Simulation summary

Q: What does r2SCAN give for dilead chromate oxide (Pb2CrO5) (C2/m)?
A: The shortest Cr–O distance is 1.64 angstrom and the shortest Pb–O distance is 2.29 angstrom.